DFT results

## fcc Ag Σ9 (221)[1-10] symmetrical tilt grain boundary with S impurity, 1 solute atom per 0.76 nm²
DFT (PBEsol) results
remark: only its sign in r2SCAN was checked against measurements
Rice-Wang change in the work of separation per solute atom (negative if embrittling) (solute at its most stable site on either fracture surface): -0.96 eV

## Cu at the Mo(110)/TiN(111) coincidence interface with N-terminated TiN, Γ = 1/0.98 atoms/nm², 14:13 interface supercell, twisted by 0.8°, TiN lattice strained 0.2% and -2.7%
DFT (r2SCAN) results
remark: this method missed its lab check; an idealized interface, with no sites tried inside the TiN; the fracture surfaces are metastable
Rice-Wang change in the work of separation per solute atom (negative if embrittling) (solute on the Mo fracture surface): -1.13 eV
change in the work of separation per area (solute on the Mo fracture surface): -0.18 J/m²

## P substituting for W at the coincidence interface of tetragonal WSi2(110) with Si-terminated 3C-SiC(111), Γ = 1/0.71 atoms/nm², 4:9 interface supercell, twisted by 0.2°, SiC lattice strained -1.7% and -2.5%
RPBE results
remark: the same calculation in r2SCAN missed its lab check; an idealized interface, with no sites tried inside the SiC; includes a transfer of charge that parted faces wouldn't have
Rice-Wang change in the work of separation per solute atom (negative if embrittling) (solute on the SiC fracture surface): -3.46 eV

## Nb at the bcc Mo Σ11 (113)[1-10] symmetric tilt boundary, 1 solute atom per 0.99 nm²
RPBE results
remark: only its sign in r2SCAN was checked against measurements
Rice-Wang change in the work of separation per solute atom (negative if embrittling) (solute at its most stable site on either fracture surface): 0.42 eV

## Ag segregant at the Al-terminated Cu(111)/α-Al2O3(0001) coincidence interface, Γ = 1/0.72 atoms/nm², 13:4 interface supercell, twisted by 13.9°, Al2O3 lattice strained -4.2% and -4.2%
DFT (r2SCAN) results
remark: this method missed its lab check; an idealized interface, with no sites tried inside the Al2O3; the cell's two interfaces act on each other across the thin layer; the fracture surfaces are metastable
Rice-Wang change in the work of separation per solute atom (negative if embrittling) (solute on the Cu fracture surface): -0.35 eV
change in the work of separation per area (solute on the Cu fracture surface): -0.08 J/m²

## interstitial C at the (011) twin boundary in NiSi with the MnP structure, 1 solute atom per 0.66 nm²
DFT (PBEsol) results
remark: not checked against measurements
Rice-Wang change in the work of separation per solute atom (negative if embrittling) (solute at its most stable site on either fracture surface): -1.05 eV

## chlorine on Ru sites in the RuAl(110) / N-terminated TiN(111) coincidence interface, Γ = 1/1.64 atoms/nm², 13:21 interface supercell, twisted by 11.3°, TiN lattice strained 1.7% and -1.2%
DFT (r2SCAN) results
remark: this method missed its lab check; an idealized interface, with no sites tried inside the TiN; the host has moments that may be an artifact
Rice-Wang change in the work of separation per solute atom (negative if embrittling) (solute on the TiN fracture surface): -1.97 eV
change in the work of separation per area (solute on the TiN fracture surface): -0.19 J/m²

## interstitial H at the coincidence interface of NiAl(110) with Ru(0001), one solute atom per 0.93 nm², matched at 8:15 surface cells, rotated by 30°, Ru strained by -0.2% and -2.2%
RPBE results
remark: the same calculation in r2SCAN missed its lab check; an idealized interface, with no sites tried inside the Ru; the conductor would break within itself first
Rice-Wang change in the work of separation per solute atom (negative if embrittling) (solute on the Ru fracture surface): -0.68 eV

## Cl substituting for Ni at the Σ3 (111)[1-10] symmetric tilt boundary in fluorite NiSi2, 1 solute atom per 0.88 nm²
DFT (r2SCAN) results
remark: not checked against measurements
Rice-Wang change in the work of separation per solute atom (negative if embrittling) (solute at its most stable site on either fracture surface): -2.67 eV
change in the work of separation per area (solute at its most stable site on either fracture surface): -0.49 J/m²
free-surface segregation energy from a substitutional site in bulk NiSi2 (negative if bound) (solute at its most stable site on either fracture surface): -5.56 eV

## manganese atom replacing aluminum at the Σ3 [1-10](112) symmetric tilt grain boundary in NiAl of CsCl type, 1 solute atom per 0.80 nm²
DFT (r2SCAN) results
remark: not checked against measurements
Rice-Wang change in the work of separation per solute atom (negative if embrittling) (solute at its most stable site on either fracture surface): 0.02 eV
change in the work of separation per area (solute at its most stable site on either fracture surface): 0.00 J/m²
free-surface segregation energy from a substitutional site in bulk NiAl (negative if bound) (solute at its most stable site on either fracture surface): -0.14 eV

## C impurity at the (11-24) symmetric tilt boundary with [1-100] tilt axis in hexagonal close-packed Ru, 1 solute atom per 0.65 nm²
RPBE results
remark: only its sign in r2SCAN was checked against measurements
Rice-Wang change in the work of separation per solute atom (negative if embrittling) (solute left where the cleavage finds it): -0.34 eV

## fcc Rh Σ9 (114)[1-10] symmetrical tilt grain boundary with F impurity, 1 solute atom per 1.23 nm²
DFT (r2SCAN) results
remark: only its sign was checked against measurements; the host has moments that may be an artifact; the fracture surfaces are metastable
Rice-Wang change in the work of separation per solute atom (negative if embrittling) (solute at its most stable site on either fracture surface): -3.43 eV
change in the work of separation per area (solute at its most stable site on either fracture surface): -0.45 J/m²

## B at the Σ7 (321)[-111] symmetric tilt grain boundary in bcc W, one solute atom per 0.94 nm²
DFT (PBEsol) results
remark: only its sign in r2SCAN was checked against measurements
Rice-Wang change in the work of separation per solute atom (negative if embrittling) (solute at its most stable site on either fracture surface): 0.84 eV

## Zn-doped Σ3 (112)[1-10] symmetric tilt grain boundary of fcc Cu, 1 solute atom per 0.63 nm²
RPBE results
remark: only its sign in r2SCAN was checked against measurements
Rice-Wang change in the work of separation per solute atom (negative if embrittling) (solute at its most stable site on either fracture surface): -0.19 eV

## Cl substituting for Ru at the coincidence interface of RuAl(110) with Ta-terminated WC-type TaN(0001), one solute atom per 1.51 nm², matched at 6:10 surface cells, rotated by 24.7°, TaN strained by 1.6% and -0.5%
DFT (PBEsol) results
remark: the same calculation in r2SCAN missed its lab check; an idealized interface, with no sites tried inside the TaN; the conductor would break within itself first
Rice-Wang change in the work of separation per solute atom (negative if embrittling) (solute on the TaN fracture surface): -4.88 eV

## interstitial C at the Σ5 (310)[001] symmetric tilt grain boundary in θ-CuAl2, 1 solute atom per 0.91 nm²
DFT (PBEsol) results
remark: not checked against measurements
Rice-Wang change in the work of separation per solute atom (negative if embrittling) (solute at its most stable site on either fracture surface): -0.39 eV

## interstitial F at the coincidence interface of Si-terminated NiSi2(111) with Ti-terminated TiN(111), Γ = 1/0.88 atoms/nm², 7:12 interface supercell, twisted by 10.9°, TiN lattice strained -2.8% and -2.8%
RPBE results
remark: the same calculation in r2SCAN missed its lab check; an idealized interface, with no sites tried inside the TiN; the conductor would break within itself first
Rice-Wang change in the work of separation per solute atom (negative if embrittling) (solute on the TiN fracture surface): -2.45 eV

## As substituting for Si at the coincidence interface of Si-terminated CoSi2(111) with two sheets of graphene, 1 solute per 1.10 nm², 3:7 surface-cell coincidence, twist 10.9°, graphene strain 0.1% and 0.1%
RPBE+D4 results
remark: the same calculation in r2SCAN missed its lab check; an idealized interface, with no sites tried inside the graphene
Rice-Wang change in the work of separation per solute atom (negative if embrittling) (solute on the CoSi2 fracture surface): 0.05 eV

## ruthenium atom replacing iridium at the Σ3 [1-10](112) symmetric tilt grain boundary in IrAl of CsCl type, 1 solute atom per 0.88 nm²
DFT (r2SCAN) results
remark: not checked against measurements
Rice-Wang change in the work of separation per solute atom (negative if embrittling) (solute at its most stable site on either fracture surface): 0.39 eV
change in the work of separation per area (solute at its most stable site on either fracture surface): 0.07 J/m²
free-surface segregation energy from a substitutional site in bulk IrAl (negative if bound) (solute at its most stable site on either fracture surface): 0.55 eV

## Mg at the Cu(111)/bilayer graphene coincidence interface, 1 solute per 0.66 nm², 12:13 surface-cell coincidence, twist 16.1°, graphene strain -1.5% and -1.5%
r2SCAN+rVV10 results
remark: the same calculation in r2SCAN missed its lab check; an idealized interface, with no sites tried inside the graphene
Rice-Wang change in the work of separation per solute atom (negative if embrittling) (solute on the graphene fracture surface): 2.11 eV
change in the work of separation per area (solute on the graphene fracture surface): 0.51 J/m²

## nitrogen at the coincidence-lattice interface between the (111) face of Rh and the (001) face of TiN, Γ = 1/1.00 atoms/nm², 16:11 interface supercell, twisted by 4.3°, TiN lattice strained 2.4% and -0.8%
DFT (r2SCAN) results
remark: this method missed its lab check; an idealized interface, with no sites tried inside the TiN; the host has moments that may be an artifact
Rice-Wang change in the work of separation per solute atom (negative if embrittling) (solute on the Rh fracture surface): -1.29 eV
change in the work of separation per area (solute on the Rh fracture surface): -0.21 J/m²

## Ti on the Sc sublattice at the Σ3 (112)[1-10] symmetric tilt GB of Cu3Au-structured Al3Sc, 1 solute atom per 1.64 nm²
DFT (r2SCAN) results
remark: not checked against measurements; the host has moments that may be an artifact; the cut leaves faces that lie above the crystal's plain ones
Rice-Wang change in the work of separation per solute atom (negative if embrittling) (solute at its most stable site on either fracture surface): 0.11 eV
change in the work of separation per area (solute at its most stable site on either fracture surface): 0.01 J/m²
free-surface segregation energy from a substitutional site in bulk Al3Sc (negative if bound) (solute at its most stable site on either fracture surface): -0.33 eV

## S on the Ti site at the (011) twin boundary in C54 TiSi2, A = 1.13 nm² per solute, unit cell set with c > b > a
DFT (PBEsol) results
remark: not checked against measurements; the fracture surfaces are metastable
Rice-Wang change in the work of separation per solute atom (negative if embrittling) (solute at its most stable site on either fracture surface): -2.99 eV

## Sn at the coincidence interface of Cu(111) with Ta-terminated trigonal Ta2N(0001), one solute atom per 0.72 nm², matched at 13:9 surface cells, rotated by 13.9°, Ta2N strained by -1.2% and -1.2%
RPBE results
remark: the same calculation in r2SCAN missed its lab check; an idealized interface, with no sites tried inside the Ta2N; the conductor would break within itself first
Rice-Wang change in the work of separation per solute atom (negative if embrittling) (solute on the Ta2N fracture surface): -1.20 eV